Computed values

According to r²SCAN, the 10 O atoms (those within 4 Å of the defect) at an O vacancy (charge +2; the missing O was bonded to 1 In and 2 Ga; nearest metals Ga at 1.9 Å, In at 2.5 Å, Ga at 2.7 Å, In at 3.4 Å and Ga at 3.5 Å) in a-In-Ga-O (cation ratio In:Ga = 1:1) (remark: not checked against measurements; a learned potential made the glass; includes a lasting rearrangement of the glass; without the cell's charged background, about 0.2 eV higher per unit of positive charge) has a mean initial-state O 1s binding-energy shift (relative to the same atoms without the defect) of 0.04 eV.
At the RPBE ΔSCF on r2SCAN+rVV10 geometries level, a Ru atom (in C8H10O2Ru; bonded to 6 C, and to 2 Al of the surface) of reacted tricarbonyl(2,3-dimethylbutadiene)ruthenium (split into C8H10O2Ru (on Al and Ru) and CO (on Ru)) on bare RuAl(110) (coverage 1.00 per nm²) (remark: not checked against measurements; other products may be lower; less sure for a transition metal in a compound) shows a core-level Ru 3d5/2 binding-energy shift (relative to Ru bonded to 7 C in gaseous Ru(dmbd)(CO)3, after adding the adsorbate-free surface's work function) of -2.85 eV.
At the PBEsol on r2SCAN+rVV10 geometries level, Y substituting for Hf at the 180° domain wall on (100) in ferroelectric orthorhombic (Pca2_1) HfO2 (with the tetragonal pattern reversed and the polar layers in register, charge -1, defect at (0, 0, 0) of the non-polar parent's cell, one defect per 51 Å² of wall, wall moving with oxygen crossing the cation plane) (remark: not checked against measurements) shows a barrier for the same area of wall without the defect of 0.103 eV.
According to HSE06 on r2SCAN+rVV10 geometries, a free-standing (112) film of 6 cation layers cut from anatase (I41/amd) TiO2 (at +2% biaxial strain, bare) (remark: not checked against measurements) has a surface energy (mean of both faces, relative to the equally strained crystal) of 0.8 J/m2 and a magnitude of the difference between its faces' vacuum levels of 0.00 eV.
At the HSE06 (partly with r2SCAN force constants) + T-matrix and Boltzmann transport level, the Br_C defect in 4H-silicon carbide (polytype 4H, site C_h, q = +3, N_def = 1E20 cm^-3, carrier scattering excluded, direction-averaged) (remark: the same calculation in r2SCAN missed its lab check on dopants that give free carriers; from a small supercell, whose images affect the defect strongly) shows a lattice thermal conductivity at 300 K (with only the defect's mass change) of 201 W/(m K).
According to r2SCAN+rVV10, the reaction O-H* + O-Hf(OH)3* → (O)2Hf(OH)2* + H2O (condensation; following O-H* + HfCl4 → O-HfCl3* + HCl and then O-HfCl3* + H2O → O-HfCl2(OH)* + HCl and then O-HfCl2(OH)* + H2O → O-HfCl(OH)2* + HCl and then O-HfCl(OH)2* + H2O → O-Hf(OH)3* + HCl; the grafted Hf is bonded to two O and one OH of the surface) on monoclinic HfO2(-111) ALD starting surface with 2.3 terminal hydroxyls and 2.3 bridging hydroxyls (OH) per nm² (surface cell area 1.31 nm²) (remark: not checked against measurements) has a reaction energy (to the separated products) of 2.06 eV, a reaction energy (to the adsorbed products, before desorption) of 0.80 eV and a desorption energy of the gaseous product of 1.26 eV.
At the r2SCAN-D4//ωB97X-D3(BJ) level, Cl⁻ formation from gaseous NClBr by electron-induced ion-pair dissociation, leaving NBr⁺ (remark: not checked against measurements) shows a thermochemical threshold energy at 0 K of 9.16 eV.
According to HSE06, a V_Ga + 3H complex near the amorphous Al2O3/amorphous InGaZnO4 interface (depth in a-InGaZnO4 = 0.4 Å, relative to interface 1) (remark: one site in one model; includes a wider rearrangement of the stack; this method missed its lab check) has a transition level above valence band of amorphous InGaZnO4 (+4/0) of 1.32 eV.
At the HSE06 level, H_i-Ti_Si in beta-silicon nitride (P6_3/m, No. 176) (charge -2, spin 1/2, about Cs symmetry, nucleus: N with 2 Si at 1.67 Å and 1 Ti at 1.93 Å, 1.93 Å from the atom with the most spin) shows a net p spin on the atom (in its PAW sphere) of -0.012 electrons.
According to HSE06 + transition-state theory with a kT/h prefactor, a dangling bond of N3≡Ga• type near the SiO2 interface with both polar faces of Al0.25Ga0.75N (0.6 Å into the Al0.25Ga0.75N from interface 1, the metal face, (0001), of Al0.25Ga0.75N against SiO2, total charge 0, reaction: Ga• + H2O → Ga-OH + H) (remark: one path at one site in one model; the released atom ends up bonded, not free; an end point may not be fully relaxed; may include a change elsewhere in the stack; more than one step, with one saddle converged; the reactants have a lower arrangement; not checked against measurements) has a log10 of the zero-point-corrected forward rate per second (at 125 °C) of -7.5 and a log10 of the zero-point-corrected forward rate per second (at 400 °C) of 1.1.
According to r2SCAN+rVV10, the reaction Ru(dmbd)(CO)3 → Ru(dmbd)(CO)2* + CO* (dissociative adsorption; dmbd = 2,3-dimethylbutadiene) on W(110) clean surface (surface cell area 1.13 nm²) has a zero-point correction to the activation barrier (from the adsorbed state) of 0.00 eV, a zero-point correction to the transition-state energy (relative to the separated reactants) of -0.04 eV, a zero-point correction to the adsorption energy before reaction of -0.04 eV and a zero-point correction to the reaction energy (from the separated reactants to the product) of -0.04 eV.
According to LDA on r2SCAN geometries, glide on (110) with slip vector 1/2[1-10] in CdSe (cadmium selenide) (F-43m, No. 216) (remark: not checked against measurements) has a unstable stacking fault energy (also relaxed sideways) of 614 mJ/m².
At the r2SCAN-D4/SMD//B3LYP-D4 with 12 explicit outer waters level, the aqueous half-reaction [Cu(C10H12N2O8)]²⁻ + H2O + e⁻ ⇌ [Cu(C10H12N2O8)(H2O)]³⁻ (ligand, in any protonation state: ethylenediaminetetraacetate) (remark: the method's mean absolute error on like measurements is 0.30 V) shows a standard reduction potential vs SHE of -0.81 V.
According to ωB97M-V//ωB97X-D3(BJ), the gas-phase dissociative electron attachment e⁻ + iPrCpH → C7H9 (SMILES C[CH]C1=CC=CC1) + CH3⁻ (parent molecule: 1-isopropylcyclopentadiene) (remark: not checked against measurements) has a thermochemical threshold energy at 0 K of 2.84 eV.
According to r2SCAN+rVV10//rev-vdW-DF2, SiBr2I2* → SiBr2I* + I* on the Si-terminated (10-11) surface of hexagonal MoSi2 (remark: the same calculation in rev-vdW-DF2 missed its lab check; the surface itself rearranges; no saddle, as the path falls straight to the products) has an energy of the proposed path's top above the adsorbed reactant of 0.20 eV and an energy of the proposed path's top relative to the gas-phase reactant of -0.49 eV.
At the r²SCAN level, a single H2O inserted into amorphous In-Ga-Zn oxide (2:1:3 cation ratio) as an intact molecule or an OH pair (at a site beside a void where it rests at charge 0 as two hydroxyls, with O bonded to Zn at 2.16 Å, In at 2.19 Å, Zn at 2.29 Å, and O bonded to Zn at 2.02 Å, Zn at 2.16 Å, In at 2.16 Å, Fermi level at the conduction band minimum, against water vapour) (remark: a learned potential made the glass; not checked against measurements, and a related check on crystals missed; without dispersion; one site in one model) shows a formation energy (charge 0) of -1.83 eV.
At the LAK on r2SCAN geometries level, a metal with a share of the trapped electrons at an O vacancy holding one H (charge -1; with two electrons trapped on metals) in amorphous Ga-Zn oxide (Ga:Zn = 1:2) (remark: such values missed their lab check; a learned potential made the glass; some sites may ionize in a larger cell; some sites include a lasting rearrangement of the glass; most sites are probably less stable than at charge +1) shows a size of the quadrupole coupling C_Q of ⁶⁷Zn (mean over 6 sites where that is Zn) of 23.7 MHz, a size of the quadrupole coupling C_Q of ⁶⁷Zn (lowest of 6 sites where that is Zn) of 13.8 MHz, a size of the quadrupole coupling C_Q of ⁶⁷Zn (highest of 6 sites where that is Zn) of 44.7 MHz and a scatter (1σ) of the size of the quadrupole coupling C_Q of ⁶⁷Zn (over 6 sites where that is Zn) of 11.0 MHz.
According to r2SCAN molecular dynamics, a recoiling N atom in AlN (P63mc) (wurtzite structure, bonded to 4 Al, 192-atom cell at 0 K, kicked along [0.45 -1 0.55 0.56], 32° from pointing at a bonded neighbour, on a line that passes 1.0 Å from the Al atom 1.6 Å ahead, one trajectory after a recoil of 22.6 eV) has a potential energy over the perfect crystal's (at 26.71 fs) of 16.61 eV, a potential energy over the perfect crystal's (at 38.42 fs) of 15.94 eV, a potential energy over the perfect crystal's (at 58.34 fs) of 18.79 eV, a potential energy over the perfect crystal's (at 87.94 fs) of 16.68 eV, a potential energy over the perfect crystal's (at 132.23 fs) of 15.68 eV and a potential energy over the perfect crystal's (at 195.26 fs) of 14.84 eV.
According to HSE06 on r2SCAN geometries, an O atom (bonded to 3 In and 1 Zn at 1.91 to 2.33 Å) in a-In–Ga–Zn–O with cation ratio In:Ga:Zn = 3:2:1 (no defects, quench #2) (remark: such values missed their lab check; a learned potential made the glass) has a quadrupole coupling C_Q of ¹⁷O of -1.99 MHz.
At the PBE0-D3(BJ)/SMD//B3LYP-D4 level, the aqueous reaction H2O + Ti(OH)3(OHf(OH)3) → Hf(OH)4 + Ti(OH)4 (undissociated molecules at 1 mol/L in pure water, no explicit solvent) (remark: checked against only a few measurements) shows a Gibbs energy of reaction at 25 °C of 16.0 kJ/mol.
According to LAK on r2SCAN geometries, the metal atom (of those within 4 Å) whose 1s level changes most at interstitial H (charge +1) in amorphous InGaZnO4 of low density (5.24 g/cm³) (remark: such values missed their lab check; a learned potential made the glass; some sites aren't minima in HSE06) has a size of the quadrupole coupling C_Q of ⁷¹Ga (mean over 11 sites where that is Ga) of 16.5 MHz, a size of the quadrupole coupling C_Q of ⁷¹Ga (lowest of 11 sites where that is Ga) of 7.0 MHz, a size of the quadrupole coupling C_Q of ⁷¹Ga (highest of 11 sites where that is Ga) of 28.6 MHz and a scatter (1σ) of the size of the quadrupole coupling C_Q of ⁷¹Ga (over 11 sites where that is Ga) of 6.3 MHz.
According to ωB97X-D3(BJ), the transition state of the gas-phase reaction MoOF4 + HOSiH2OSiH2OH → Mo(OSiH2OSiH2OH)(OH)F4 (singlet path; path: proton relay through the neighboring OH; second reactant: a molecular model of a pair of neighbouring silanols; surface modeled: silica) has a H-O distance (shorter forming bond) of 1.00 Å, a H-O Mayer bond order (shorter forming bond) of 0.86, a H-O distance (longer forming bond) of 1.39 Å and a H-O Mayer bond order (longer forming bond) of 0.28.
According to transition-state theory on HSE06-D3(BJ)//r2SCAN+rVV10, the reaction O-H* + TiCl4 → O-TiCl3* + HCl on native copper oxide modeled as Cu2O(100) with 5.6 bridging OH nm⁻² (1.43 nm² supercell, gas pressure 10 Pa) (remark: r2SCAN+rVV10 missed its lab check on sticking probabilities; includes a rearrangement of the surface; other bonds change too; with estimated vibrations) has a log10 of the net rate per site in s⁻¹, ignoring competing reactions (150 °C) of 4.3, a log10 of the net rate per site in s⁻¹, ignoring competing reactions (250 °C) of 4.2, a log10 of the net rate per site in s⁻¹, ignoring competing reactions (350 °C) of 4.2 and a log10 of the net rate per site in s⁻¹, ignoring competing reactions (450 °C) of 4.1.
At the RPBE on r2SCAN geometries level, the recoil ejection of Br from the surface of clean Si(100)-p(2×2) buckled-dimer surface after addition of 6.8 Br atoms per nm² (bromine at the very top of the slab, attached through 1 Br–Si bond, recoiling perpendicularly outward, 0 K, 1.18 nm² cell) (remark: the same calculation in r2SCAN missed its lab check on differences between elements' cohesive energies) shows a frozen-atom removal energy (to take neutral Br far away with every atom frozen) of 3.10 eV.